When the band of the symmetric Mo-Cl stretch of Cl bonded to Mo (one mode per cell) at the reacting site before the step O-MoCl4* + AlMe3 → O-MoMeCl3* + AlMe2Cl (earlier: MoCl5 binds at O-H and loses Cl as HCl) on hydroxylated α-cristobalite SiO₂(101) (single silanols, 4.9 OH/nm²) (in-plane cell area of 1.6 nm²) is calculated with rev-vdW-DF2 (remark: such values missed their lab check in r2SCAN+rVV10), the harmonic vibrational wavenumber ν̃ is 392 1/cm.
We ran r2SCAN on Ti incorporated on the Si sublattice paired with P incorporated on the Si sublattice in 4H-CSi (4H polytype, charge 0, C1 symmetry, local vibrational mode: the only one, mostly of atoms other than the defect's P, in a phonon gap) (remark: its lab check passed, but had no case like this) and found that its ω_harm is 672 1/cm and its harmonic frequency with ¹³C replacing one ¹²C atom 1.76 Å from the defect's P is 655 1/cm.
We ran PBEsol on the band of the scissor of NH2 bonded to Si (2 modes per cell) at the reacting site after the step N-H* + SiPh(OMe)3 → N-SiPh(OMe)2* + MeOH on β-Si₃N₄(0001) with NH₂ and NH coverages of 6.0 and 6.0 nm⁻² (in-plane cell area of 1.5 nm²) (remark: such values missed their lab check in r2SCAN+rVV10; the product may have lower forms) and found that its mean harmonic wavenumber weighted by IR intensity is 1440 1/cm.
We ran r2SCAN on Si on Ga's site next to Zn on Ga's site in wurtzite GaN [P63mc] (charge 0, C1 symmetry, local vibrational mode: the 7th highest of 8, in a phonon gap) (remark: its lab check passed, but had no case like this) and found that its ω_harm is 397 1/cm and its ω_harm (defect ²⁸Si → ³⁰Si) is 391 1/cm.
We ran r2SCAN on C on N's site in wurtzite AlN [P63mc] (charge +4, Cs symmetry, local vibrational mode: the only one, mainly a stretch of N-C) and found that its ω_harm is 1426 1/cm, its harmonic LVM frequency (defect carbon as ¹³C instead of ¹²C) is 1395 1/cm and its ν̃_harm (¹⁴N → ¹⁵N at an N 1.29 Å from the defect C) is 1405 1/cm.
We ran PBEsol on the band of the C-H stretch of CH3 bonded to C (the higher in wavenumber of 2 such; one mode per cell) at the reacting site after the step O-H* + AlEt3 → O-AlEt2* + C2H6 on hydroxylated (1̄11) face of monoclinic-phase HfO₂ with singly coordinated OH at 2.3 nm⁻² and bridging OH at 2.3 nm⁻² (in-plane cell area of 1.3 nm²) (remark: such values missed their lab check in r2SCAN+rVV10; the product may have lower forms) and found that its harmonic vibrational wavenumber ν̃ is 2965 1/cm.
We ran rev-vdW-DF2 on the band of the antisymmetric C-H stretch of CH3 bonded to N (2 modes per cell) at the reacting site after the step NMe2* → MeN=CH2* + H* (earlier: NMe2 is adsorbed alone) on Mo(110) (clean) (in-plane cell area of 1.1 nm²) (remark: such values missed their lab check in r2SCAN+rVV10; the product may have lower forms) and found that its mean harmonic wavenumber weighted by IR intensity is 2985 1/cm.
When the band of the rock of CH3 bonded to C (mixed with the motion of the slab's own bonds; skeletal bend at Mo bonded to three N and Si; the 5th highest in wavenumber of 5 such; one mode per cell) at the reacting site after the step Si-H* + Mo(NtBu)2(NMe2)2 → Si-Mo(NtBu)2(NMe2)* + HNMe2 on 2×1-reconstructed (100) face of silicon with one hydrogen atom chemisorbed on every dimer atom (in-plane cell area of 1.2 nm²) is calculated with PBEsol (remark: the product may have lower forms; less sure, as it couples to atoms that were held), the harmonic vibrational wavenumber ν̃ is 343 1/cm.